{"formula": "a-SiO2 terminated by OH at an areal density of 4.1 nm⁻²", "case": "band of the C-C stretch of CH bonded to two C (mixed with the bend of CH bonded to two C; the highest in wavenumber of 4 such; 2 modes per cell) at the reacting site after the step O-H* + SiPh(OMe)3 → O-SiPh(OMe)2* + MeOH, cell area 1.5 nm²", "xc": "DFT-PBEsol", "remark": "one small patch, and a learned potential made the glass; the product may have lower forms", "bond length averaged over the stretching bonds [Å]": 1.396}
{"formula": "amorphous Si3N4 surface terminated with 4.3 NH2 and 4.3 NH groups per nm²", "case": "band of the antisymmetric N-H stretch of NH2 bonded to Si (the lower in wavenumber of 2 such; 2 modes per cell), cell area 1.2 nm²", "xc": "r2SCAN+rVV10", "remark": "one small patch, and a learned potential made the glass", "bond length averaged over the stretching bonds [Å]": 1.014, "longitudinal Cartesian force constant between the bonded atoms [eV/Å²]": 41.0}